Simulation summary

We ran DFT-r2SCAN on cubic ScTaFe₄ in F-43m and found that its Sc 3d partial density of states at the Fermi level per eV per Sc atom is 0.41, its Ta 5d partial density of states at the Fermi level per eV per Ta atom is 0.66 and its Fe 3d partial density of states at the Fermi level per eV per Fe atom is 0.43.
We ran DFT-r2SCAN on rhombohedral Ba₁₂RhPd₆ in R-3 and found that its Ba 5d partial density of states at the Fermi level per eV per Ba atom is 0.74, its Rh 4d partial density of states at the Fermi level per eV per Rh atom is 0.15 and its Pd 4d partial density of states at the Fermi level per eV per Pd atom is 0.060.
When tetragonal Ag₁₂Au₃Ga in P4/mmm is calculated with DFT-r2SCAN, the Ag 4d partial density of states at the Fermi level per eV per Ag atom is 0.046, the Au 5d partial density of states at the Fermi level per eV per Au atom is 0.064, the Ga 4s partial density of states at the Fermi level per eV per Ga atom is 0.10 and the Ga 4p partial density of states at the Fermi level per eV per Ga atom is 0.53.
We ran DFT-r2SCAN on cubic Gd₄CoCd in F-43m and found that its Gd 5d partial density of states at the Fermi level per eV per Gd atom is 0.66, its Gd 4f partial density of states at the Fermi level per eV per Gd atom is 0.028, its Co 3d partial density of states at the Fermi level per eV per Co atom is 0.36 and its Cd 4d partial density of states at the Fermi level per eV per Cd atom is 0.009.
We ran r2SCAN+rVV10 on tetragonal Ta₅Se₂ in I4/mmm and found that its Ta 5d partial density of states at the Fermi level per eV per Ta atom is 0.71 and its Se 4p partial density of states at the Fermi level per eV per Se atom is 0.14.
When trigonal Ta₃VCr₇Al in P3m1 is calculated with DFT-r2SCAN, the Ta 5d partial density of states at the Fermi level per eV per Ta atom is 0.34, the V 3d partial density of states at the Fermi level per eV per V atom is 0.56, the Cr 3d partial density of states at the Fermi level per eV per Cr atom is 0.78 and the Al 3p partial density of states at the Fermi level per eV per Al atom is 0.12.
We ran DFT-r2SCAN on cubic ordered W₀.₅Mo₀.₅Mn₂ in F-43m and found that its W 5d partial density of states at the Fermi level per eV per W atom is 0.59, its Mo 4d partial density of states at the Fermi level per eV per Mo atom is 0.61 and its Mn 3d partial density of states at the Fermi level per eV per Mn atom is 0.57.
When tetragonal Mn₁₂P₅ in I4/m is calculated with DFT-r2SCAN, the Mn 3d partial density of states at the Fermi level per eV per Mn atom is 0.46 and the P 3p partial density of states at the Fermi level per eV per P atom is 0.10.
We ran DFT-r2SCAN on La21Mn8C12Bi7 in Fm-3m and found that its La 5d partial density of states at the Fermi level per eV per La atom is 0.44, its La 4f partial density of states at the Fermi level per eV per La atom is 0.044, its Mn 3d partial density of states at the Fermi level per eV per Mn atom is 0.46, its C 2p partial density of states at the Fermi level per eV per C atom is 0.10, its Bi 6s partial density of states at the Fermi level per eV per Bi atom is 0.002 and its Bi 6p partial density of states at the Fermi level per eV per Bi atom is 0.039.
When ScWIr6 in P4/mmm is calculated with DFT-r2SCAN, the Sc 3d partial density of states at the Fermi level per eV per Sc atom is 0.14, the W 5d partial density of states at the Fermi level per eV per W atom is 0.24 and the Ir 5d partial density of states at the Fermi level per eV per Ir atom is 0.45.
We ran DFT-r2SCAN on tetragonal Fe₅GaAl₂ in I4/mmm and found that its Fe 3d partial density of states at the Fermi level per eV per Fe atom is 0.85, its Ga 4s partial density of states at the Fermi level per eV per Ga atom is 0.031, its Ga 4p partial density of states at the Fermi level per eV per Ga atom is 0.26 and its Al 3p partial density of states at the Fermi level per eV per Al atom is 0.26.
When monoclinic Mg₂AgGa₂ in C2/m is calculated with DFT-r2SCAN, the Ag 4d partial density of states at the Fermi level per eV per Ag atom is 0.050, the Ga 4s partial density of states at the Fermi level per eV per Ga atom is 0.058 and the Ga 4p partial density of states at the Fermi level per eV per Ga atom is 0.48.
We ran DFT-r2SCAN on hexagonal Y₅NiPb₃ in P6₃/mcm and found that its Y 4d partial density of states at the Fermi level per eV per Y atom is 1.02, its Ni 3d partial density of states at the Fermi level per eV per Ni atom is 0.41, its Pb 6s partial density of states at the Fermi level per eV per Pb atom is 0.015 and its Pb 6p partial density of states at the Fermi level per eV per Pb atom is 0.19.
When orthorhombic Sr₃Ga₂Ge₃ in Cmcm is calculated with DFT-r2SCAN, the Sr 4d partial density of states at the Fermi level per eV per Sr atom is 0.19, the Ga 4s partial density of states at the Fermi level per eV per Ga atom is 0.037, the Ga 4p partial density of states at the Fermi level per eV per Ga atom is 0.092, the Ge 4s partial density of states at the Fermi level per eV per Ge atom is 0.021 and the Ge 4p partial density of states at the Fermi level per eV per Ge atom is 0.19.
We ran DFT-r2SCAN on tetragonal Ni₂Cu₇Zn₃ in I4/mmm and found that its Ni 3d partial density of states at the Fermi level per eV per Ni atom is 0.68, its Cu 3d partial density of states at the Fermi level per eV per Cu atom is 0.093 and its Zn 3d partial density of states at the Fermi level per eV per Zn atom is 0.011.
We ran DFT-r2SCAN on orthorhombic CaAl in Cmcm and found that its Ca 3d partial density of states at the Fermi level per eV per Ca atom is 0.36 and its Al 3p partial density of states at the Fermi level per eV per Al atom is 0.44.
When tetragonal Pd₃PtAu₂ in P4/mmm is calculated with DFT-r2SCAN, the Pd 4d partial density of states at the Fermi level per eV per Pd atom is 0.79, the Pt 5d partial density of states at the Fermi level per eV per Pt atom is 1.27 and the Au 5d partial density of states at the Fermi level per eV per Au atom is 0.14.
When monoclinic TiMoS₃ in P2₁/m is calculated with DFT-r2SCAN, the Ti 3d partial density of states at the Fermi level per eV per Ti atom is 1.02, the Mo 4d partial density of states at the Fermi level per eV per Mo atom is 0.44 and the S 3p partial density of states at the Fermi level per eV per S atom is 0.077.
When orthorhombic Y₃PtZn₃ in Imm2 is calculated with DFT-r2SCAN, the Y 4d partial density of states at the Fermi level per eV per Y atom is 1.11, the Pt 5d partial density of states at the Fermi level per eV per Pt atom is 0.15 and the Zn 3d partial density of states at the Fermi level per eV per Zn atom is 0.011.
We ran DFT-r2SCAN on tetragonal Ti₂Pt₂Au in P4/mbm and found that its Ti 3d partial density of states at the Fermi level per eV per Ti atom is 1.23, its Pt 5d partial density of states at the Fermi level per eV per Pt atom is 0.24 and its Au 5d partial density of states at the Fermi level per eV per Au atom is 0.13.
We ran r2SCAN+rVV10 on monoclinic Sc₆BiSb₂Te₃ in C2/m and found that its Sc 3d partial density of states at the Fermi level per eV per Sc atom is 0.90, its Bi 6s partial density of states at the Fermi level per eV per Bi atom is 0.005, its Bi 6p partial density of states at the Fermi level per eV per Bi atom is 0.086, its Sb 5s partial density of states at the Fermi level per eV per Sb atom is 0.004, its Sb 5p partial density of states at the Fermi level per eV per Sb atom is 0.056 and its Te 5s partial density of states at the Fermi level per eV per Te atom is 0.004.
We ran DFT-r2SCAN on tetragonal Pr₆Fe₁₃Bi in I4/mcm and found that its Pr 5d partial density of states at the Fermi level per eV per Pr atom is 0.77, its Fe 3d partial density of states at the Fermi level per eV per Fe atom is 0.48, its Bi 6s partial density of states at the Fermi level per eV per Bi atom is 0.019 and its Bi 6p partial density of states at the Fermi level per eV per Bi atom is 0.15.
We ran DFT-r2SCAN on tetragonal FeRh₉Pt₂ in P4/mmm and found that its Fe 3d partial density of states at the Fermi level per eV per Fe atom is 0.45, its Rh 4d partial density of states at the Fermi level per eV per Rh atom is 1.29 and its Pt 5d partial density of states at the Fermi level per eV per Pt atom is 1.05.
We ran DFT-r2SCAN on tetragonal La₂MnPt₃Sb₄ in P-4m2 and found that its La 5d partial density of states at the Fermi level per eV per La atom is 0.41, its La 4f partial density of states at the Fermi level per eV per La atom is 0.074, its Mn 3d partial density of states at the Fermi level per eV per Mn atom is 0.45, its Pt 5d partial density of states at the Fermi level per eV per Pt atom is 0.20, its Sb 5s partial density of states at the Fermi level per eV per Sb atom is 0.036 and its Sb 5p partial density of states at the Fermi level per eV per Sb atom is 0.19.